Simulation summary

Ga4SrBaTe8 in C222
functional: DFT (LDA)
remark: doubtful: it includes the strain energy of another functional's geometry
ΔE_mix vs. Cccm SrGa2Te4 and Cccm BaGa2Te4: 1.411 meV/atom